{"formula": "rhombohedral Ga7P3As4", "sg": "R3", "case": "Se incorporated on the As sublattice (site 2 of 2), 1 in every 8 substituted", "xc": "r²SCAN", "remark": "doubtful", "substitution energy E_sub [eV]": 0.79}
{"formula": "orthorhombic Ca2Ag5Zn5", "sg": "Pmmm", "case": "Y incorporated on the Ca sublattice (next to 10 Ag and 8 Zn), 1 in every 4 substituted", "xc": "GGA-PBEsol", "substitution energy E_sub [eV]": -0.11}
{"formula": "Al6P2As3Sb", "sg": "Pm", "case": "S substituting for P (site 2 of 2), 1 in 8", "xc": "r²SCAN", "substitution energy E_sub [eV]": 0.53}
{"formula": "Au7AgIn2Sb2", "sg": "I4/mmm", "case": "Pb substituting for Sb, 1 in 4", "xc": "GGA-PBEsol", "substitution energy E_sub [eV]": 0.09}
{"formula": "tetragonal Ba3ZrTa2O9", "sg": "P4/mmm", "case": "Cl incorporated on the O sublattice (site 2 of 4), 1 in every 18 substituted", "xc": "MS-PBEl", "substitution energy E_sub [eV]": 4.80}
{"formula": "trigonal ordered ZnSe0.5Te0.5", "sg": "P3m1", "case": "Sb incorporated on the Zn sublattice (next to 1 Se and 3 Te), 1 in every 18 substituted", "xc": "PBEsol+D3(BJ)", "remark": "doubtful: it includes the strain energy of another functional's geometry", "substitution energy E_sub [eV]": 2.78}
{"formula": "monoclinic HfSe3", "sg": "P2_1/m", "case": "Ag incorporated on the Se sublattice (site 2 of 3), 1 in every 24 substituted", "xc": "rVV10", "remark": "doubtful", "substitution energy E_sub [eV]": 0.38}
{"formula": "tetragonal TiV5Sn2", "sg": "P-4m2", "case": "Hf incorporated on the Ti sublattice, 1 in every 4 substituted", "xc": "r²SCAN", "substitution energy E_sub [eV]": 0.56}
{"formula": "orthorhombic Ag2SiS3", "sg": "Cmc2_1", "case": "Ga incorporated on the Si sublattice, 1 in every 6 substituted", "xc": "HSE", "remark": "doubtful: it includes the strain energy of another functional's geometry", "substitution energy E_sub [eV]": 0.98}
{"formula": "Sr5Ca2", "sg": "C2/m", "case": "Hf substituting for Ca, 1 in 8", "xc": "r2SCAN-L", "remark": "doubtful: it includes the strain energy of another functional's geometry", "substitution energy E_sub [eV]": 2.72}
{"formula": "double perovskite NaLa2RuO6", "case": "Re incorporated on the Ru sublattice, 1 in every 4 substituted", "xc": "SevenNet-l3i5 (machine-learned potential)", "remark": "not the ground state", "substitution energy E_sub [eV]": -2.51}
{"formula": "beta-Y2Si2O7", "sg": "C2/m", "case": "Mn substituting for Si, 1 in 6", "xc": "HSE", "substitution energy E_sub [eV]": 5.62}
{"formula": "TaNbCo5Ni", "sg": "P4/mmm", "case": "Cu substituting for Co (next to 8 Co and 4 Nb), 1 in 20", "xc": "r2SCAN+rVV10", "remark": "doubtful: it includes the strain energy of another functional's geometry", "substitution energy E_sub [eV]": -0.83}
{"formula": "orthorhombic ZrRhPdAu", "sg": "Pmmm", "case": "Co incorporated on the Pd sublattice, 1 in every 8 substituted", "xc": "HSE", "remark": "doubtful: it includes the strain energy of another functional's geometry", "substitution energy E_sub [eV]": 1.55}
{"formula": "hexagonal LaZrNi4Ga2", "sg": "P-6m2", "case": "Pb incorporated on the Ga sublattice, 1 in every 8 substituted", "xc": "GGA-PBEsol", "substitution energy E_sub [eV]": 1.35}
{"formula": "hexagonal delafossite ScCuO2", "case": "Nb incorporated on the Sc sublattice, 1 in every 8 substituted", "xc": "r²SCAN", "remark": "doubtful", "substitution energy E_sub [eV]": 4.52}
{"formula": "tetragonal MgY2Rh", "sg": "P4/mmm", "case": "In incorporated on the Mg sublattice, 1 in every 8 substituted", "xc": "optPBE-vdW", "remark": "doubtful: it includes the strain energy of another functional's geometry", "substitution energy E_sub [eV]": -1.03}
{"formula": "tetragonal Ti5RuFe4", "sg": "P4/mmm", "case": "Nb incorporated on the Ti sublattice (site 1 of 3), 1 in every 20 substituted", "xc": "r2SCAN+rVV10", "substitution energy E_sub [eV]": 0.88}
{"formula": "orthorhombic CdHgZn2Se4", "sg": "Pmm2", "case": "Li incorporated on the Hg sublattice, 1 in every 4 substituted", "xc": "r2SCAN+D4+SOC", "remark": "doubtful: it includes the strain energy of another functional's geometry", "substitution energy E_sub [eV]": -1.09}
{"formula": "Y2CoNiB2N2", "sg": "P-4m2", "case": "Mn substituting for Co, 1 in 4", "xc": "HSE", "remark": "doubtful: a missing or small moment may come from starting with too little spin, or none", "substitution energy E_sub [eV]": 1.63}
{"formula": "double perovskite Sr2AlNbO6", "case": "In incorporated on the Sr sublattice, 1 in every 8 substituted", "xc": "rMS-RPBEl", "remark": "doubtful: it includes the strain energy of another functional's geometry", "substitution energy E_sub [eV]": 5.78}
{"formula": "cubic Zr6NiCl15", "sg": "Im-3m", "case": "Te incorporated on the Cl sublattice (site 1 of 2), 1 in every 30 substituted", "xc": "GGA-PBEsol", "substitution energy E_sub [eV]": 1.99}
{"formula": "tetragonal Ca8As5S", "sg": "I-4", "case": "Al incorporated on the As sublattice (site 2 of 2), 1 in every 10 substituted", "xc": "r²SCAN", "substitution energy E_sub [eV]": 2.50}
{"formula": "tetragonal Hf5Te4", "sg": "I4/m", "case": "Ba incorporated on the Hf sublattice (12-fold site), 1 in every 15 substituted", "xc": "MS1", "substitution energy E_sub [eV]": 3.25}
{"formula": "LaTaO4", "sg": "Cmc21", "case": "Y substituting for Ta, 1 in 4", "xc": "optB86b-vdW", "remark": "doubtful: it includes the strain energy of another functional's geometry", "substitution energy E_sub [eV]": 2.86}
{"formula": "monoclinic TaTe4", "sg": "C2/c", "case": "Ni incorporated on the Ta sublattice, 1 in every 6 substituted", "xc": "MACE-MPA-0+D3(BJ) (machine-learned potential)", "remark": "doubtful: it relaxed to a cell whose proportions differ from the given one's by over 8%", "substitution energy E_sub [eV]": 2.22}
{"formula": "fcc Pd", "case": "substitutional Sb dopant, 1 in every 27 substituted", "xc": "GGA-PBEsol", "substitution energy E_sub [eV]": -2.07}
{"formula": "monoclinic Y3Sc2InN6", "sg": "C2/m", "case": "La incorporated on the Y sublattice (site 1 of 2), 1 in every 9 substituted", "xc": "GGA-PBEsol", "remark": "doubtful: the cells may differ in a second way, such as a distortion that only some of them made, so their differences needn't come from the stated change", "substitution energy E_sub [eV]": 1.71}
{"formula": "orthorhombic BaCa2Au2", "sg": "Cmc2_1", "case": "La incorporated on the Ba sublattice, 1 in every 6 substituted", "xc": "r2SCAN+SOC", "remark": "doubtful: it includes the strain energy of another functional's geometry", "substitution energy E_sub [eV]": 0.12}
{"formula": "RhGaSe3", "case": "Zn incorporated on the Ga sublattice in a sheet, 1 in every 4 substituted", "xc": "GGA-PBEsol", "substitution energy E_sub [eV]": 0.76}
{"formula": "ZnTa2O6", "sg": "P42/mnm", "case": "Ni substituting for Zn, 1 in 4", "xc": "vdW-DF-C09", "remark": "doubtful: it includes the strain energy of another functional's geometry", "substitution energy E_sub [eV]": 1.93}
{"formula": "monoclinic Cs2PbZn2S4", "sg": "C2/m", "case": "Sb incorporated on the S sublattice (3-fold site), 1 in every 12 substituted", "xc": "GGA-PBEsol", "substitution energy E_sub [eV]": 2.53}